Within HISS, Ge3S2SeTe3 [R3] is found to have a N(E) within ~0.2 eV of EF of 0.373 states/eV per atom.

Ra2ZnSeO6 [Fm-3m] was studied in r2SCAN (remark: without LO-TO splitting), where its top zone-centre optical mode equals 586 cm^-1.

Sc2Te2Se [No. 9] (applied [010]–[001] shear of +4.5%) was studied in PET-OMat-S (machine-learned potential) (remark: without LO-TO splitting), where its top zone-centre optical mode equals 265 cm^-1.

ordered Sn0.25Si0.25Ge0.5 [No. 160] (at 2 GPa) was studied in PBEsol, where its cell volume per atom equals 24.0 Å³ per atom.

Y2RhGa3 [Cm] was studied in HSE06 (remark: doubtful: it includes the strain energy of another functional's geometry), where its formation enthalpy equals -0.89 eV/atom.

Within r2SCAN, NaAgF2 [No. 11] (+2% strain applied along the [100] axis) is found to have a cell volume per atom of 13.4 Å³ per atom.

Pt2Cd [No. 164] (at the lattice parameters of Pt2Ag) was studied in r2SCAN, where its bulk resistivity × MFP, basal plane equals 6.671 10⁻¹⁶ Ω m² and its product of resistivity and electron mean free path along the c direction equals 18.34 10⁻¹⁶ Ω m².

Mg3Zr [No. 123] was studied in r2SCAN, where its formation enthalpy equals 0.00 eV/atom.

Within HSE06, Zr2CoRh [No. 123] is found to have a bulk elastic modulus of 150 GPa.

SrYAu2Cu2 [P-3m1] was studied in HSE06, where its N(E) within ~0.2 eV of EF equals 0.617 states/eV per atom.

Ba2SrW2O9 [No. 166] (applied [1-100]–[0001] shear of +3.38%) was studied in SCAN0, where its calculated energy gap equals 5.12 eV.

Within r2SCAN, YAgTe2 [No. 113] is found to have a calculated energy gap of 1.12 eV.

When Pt3In (Cu3Au type, Pm-3m) is measured, the band gap is 0 eV (a metal, no gap). Within HSE06, Pt3In [No. 194] is found to have a calculated energy gap of 0.00 eV.

Within r²SCAN+rVV10, γ-GeTe [Pnma] (+3% biaxial strain in the (001) plane, other dimensions held) is found to have an avg. NN distance rNN of 2.788 angstrom, a shortest bond length from Te to its first coordination sphere of 2.788 angstrom and a maximum distance from Te to its first-shell neighbors of 3.431 angstrom.

Li2CdSnBr6 [No. 146] (+0.75% isotropic strain within the (10-10) plane) was studied in rev-vdW-DF2, where its total energy per atom referenced to zero strain equals 0.350 meV per atom and its ⟨σ∥⟩ (tension positive) equals 0.271 GPa.

Within HSE06, Zr2CN [No. 58] is found to have a calculated energy gap of 0.00 eV.

Within r2SCAN, BaSiN2 [I-42d] is found to have a direction-averaged hole mass mh (harmonic mean) of 0.746 mₑ.

Within PET-MAD-S 1.6+D3(BJ) (machine-learned potential), ordered Cd0.5Zn0.5SiP2 [No. 82] is found to have a Hill shear modulus of 45.93 GPa, a Hill Young's modulus EH of 116.4 GPa, an elastic tensor component C11 of 126.8 GPa, an elastic tensor component C12 of 60.76 GPa, an elastic tensor component C13 of 64.05 GPa and an elastic tensor component C33 of 118.0 GPa.

Within PBEsol, Ti2C [No. 136] is found to have a cell volume per atom of 12.9 Å³ per atom.

K3HCl2 [No. 164] was studied in PBEsol (remark: without LO-TO splitting), where its top zone-centre optical mode equals 612 cm^-1.

Within AFQMC, BaSnN2 [No. 122] is found to have an atomization energy per atom of 4.197 eV/atom.

Within PBEsol, Pb3ZnS4 [P4/mmm] is found to have a cell volume per atom of 23.8 Å³ per atom.

Within HSEsol+SOC, Cs3KCu3Ag [Pmm2] (remark: doubtful: it relaxed to a cell whose proportions differ from the given one's by over 8%) is found to have a calculated energy gap of 0.00 eV.

Within r2SCAN, ordered YNi2Sn0.5Si1.5 [No. 38] is found to have a density of 6.410 g/cm³, an avg. NN distance rNN of 2.456 angstrom, a lattice parameter a of 5.823 angstrom, a b lattice parameter of 5.687 angstrom, a c-axis lattice parameter of 9.631 angstrom and a mean bond length between the Ni site and its 6 nearest neighbours of 2.439 angstrom.

Within rev-vdW-DF2, Ta2RuAl3 [R-3m] is found to have a formation enthalpy of -0.38 eV/atom.

ordered SrZn0.5Cd1.5PbSi [No. 5] was studied in HISS, where its calculated energy gap equals 0.00 eV.

Within r²SCAN+D3(BJ), ordered CrS1.5Se0.5 [No. 156] (at 6 GPa) is found to have a cell volume per atom of 15.3 Å³ per atom.

LaBN2 [No. 166] was studied in PET-MAD-S 1.6 (machine-learned potential), where its formation enthalpy equals -1.52 eV/atom.

Within r2SCAN, thortveitite-type Mg2P2O7 is found to have a formation enthalpy of -2.83 eV/atom.

Within r2SCAN, Mn3AgN [No. 115] is found to have a formation enthalpy of -0.33 eV/atom.

Within PBEsol, GaAlSe3 [Cc] is found to have a Hill shear modulus of 21.12 GPa, a Hill Young's modulus EH of 51.88 GPa, a Γ-point frequency of the computational cell's topmost phonon branch of 401.1 cm^-1, a ν_VRH of 0.228, a longitudinal wave velocity of the polycrystalline aggregate of 3.645 km/s and a shear sound speed (polycrystalline) of 2.163 km/s.

La4AuGa [No. 123] was studied in r²SCAN+SOC, where its N(E) within ~0.2 eV of EF equals 1.132 states/eV per atom.